According to r2SCAN, Y2PS (P4/mmm) has a perceptual lightness L* of 46, a CIELAB a* of -7, a CIE 1976 b* coordinate of -12 and a metric chroma C*ab of 14.
According to r2SCAN, ScZn2 (P-62m) has an imaginary part of the interband dielectric function at 3 eV of 9.7 and an imaginary part of the interband dielectric function at 5 eV of 9.7.
According to r2SCAN+U, Nb3Mo(PO4)6 (R3) has a distance to the convex hull of 0.0 meV/atom and a density of 3.22 g cm⁻³.
At the r2SCAN level, HfNbCN (R3m) shows an E_f of -1.24 eV/atom.